At the DFT-r2SCAN level, ordered BaMg$_{1.5}$Cd$_{0.5}$ in P6$_3$/mmc shows an absorptive part of the interband relative permittivity at 0.5 eV of 54, an absorptive part of the interband relative permittivity at 0.75 eV of 50, an absorptive part of the interband relative permittivity at 1 eV of 45, an absorptive part of the interband relative permittivity at 1.25 eV of 27, an absorptive part of the interband relative permittivity at 1.5 eV of 27 and an absorptive part of the interband relative permittivity at 2 eV of 12.